CuAl intermetallic (space group P4/mmm) by r2SCAN meta-GGA → reflectance (450 nm) 75 %, reflectance (550 nm) 75 %, reflectance (633 nm) 76 %, reflectance (650 nm) 76 %
plutonium phosphide (PuP$_5$) (space group P2$_1$/m) by r2SCAN shifted to the HSE06 gap → refractive index at 589 nm (at 4° from a) 4.28, refractive index at 589 nm (along b) 4.46, refractive index at 589 nm (nearly perpendicular to the ab plane) 4.50